DFT results

α-trisilicon tetranitride, substitutional carbon impurity at the silicon site, at the 6c position, 4 × N at ⟨d⟩ = 1.74 Å / r2SCAN with HSE06 band edges (remark: the host's gap may be too narrow) / (0/1-) thermodynamic transition level above the valence band edge: 4.40 eV / (0/1-) thermodynamic transition level below the conduction band edge: 1.73 eV / (1-/2-) thermodynamic transition level above the valence band edge: 4.93 eV / (1-/2-) thermodynamic transition level below the conduction band edge: 1.20 eV
clean β-Ga2O3(010) surface, ligand transfer O* + SiF4 → O-SiF3* + F*, which hands F to a top Ga atom (originally bonded to 3 O), 1.37 nm² supercell / RPBE//r2SCAN+rVV10 (remark: not checked against measurements; a higher saddle may lie on the way; the saddle covers only a later part of the step; the saddle covers only part of the step; the surface is metastable, as it has a lower form) / backward reaction barrier: 0.42 eV
AlCp adsorbed on Al/Ir-terminated IrAl(110) / detailed balance with unit sticking on rev-vdW-DF2 (remark: this method missed its lab check on binding energies) / desorption rate constant at 200 °C, log10(k/s⁻¹): -18.3 / desorption rate constant at 300 °C, log10(k/s⁻¹): -12.3 / desorption rate constant at 400 °C, log10(k/s⁻¹): -8.1
reaction of [Cu(H2O)6]²⁺ with C3H4N2 in water to give [Cu(C3H4N2)(H2O)4]²⁺ and 2 H2O, ligand, in any protonation state: imidazole / PBE0-D3(BJ)/SMD//B3LYP-D4 with no outer waters (remark: the same calculation in ωB97M-V/SMD missed its lab check; the method's mean absolute error on like measurements is 8.8 log units) / lg K for complex formation at 25 °C: 6.9
aqueous-phase acidic hydrolysis of the silicon–nitrogen bond by H3O⁺ in silicon nitride modeled as the Si(NH2)3-NHSi(NH2)3 cluster, 1 M etchant, 3 more waters treated explicitly, associative channel, distinct from the lowest-lying path found / ωB97M-V/SMD//B3LYP-D4 (remark: this method missed its lab check; ωB97M-V's Si-N barriers are far below those from measured etch rates) / effective activation Gibbs energy at 25 °C (maximum rise above the lowest preceding minimum, reactants included): 66.0 kJ/mol
orthorhombic TiOsGe (Ima2, #46), after r2SCAN structural relaxation, unit cell with c < a < b / HSE06 / Sharvin conductance per unit area through the (111) plane: 0.133 ×10¹⁵ S/m²
adsorbed SiBr2N(CH3)2 on Sc–Si-terminated ScSi(010) (lattice constants ordered c < a < b) / rev-vdW-DF2 (remark: some starts fell apart, so it may be short-lived) / shortest N-Sc distance (adsorbate N, surface Sc): 2.39 Å / shortest Br-Sc distance (adsorbate Br, surface Sc): 2.77 Å / maximum C-N bond length within the adsorbate: 1.50 Å / d_N–Si of the adsorbed species: 1.88 Å / maximum Si-Br bond length within the adsorbate: 2.50 Å
bare TiN(100) surface, MoOCl4 adsorbed on a full inhibitor layer of ethanol (bound by EtOH → C2H5O* + ½ H2; 6.7 per nm²), less one molecule per cell,, 1.78 nm² surface unit cell, gas-phase pressure of 10 Pa / transition-state theory on rev-vdW-DF2//r2SCAN+rVV10 (remark: not checked against measurements; with estimated vibrations) / log10 of the fractional coverage of physisorbed or chemisorbed intact molecules in equilibrium with the gas at 400 °C, not counting reactions: -0.4